When a (112̄0)-oriented In₂AsSb surface in P3m1 (9.0 Å thick film) is calculated with DFT (PBE), the surface energy is 0.30 J/m^2.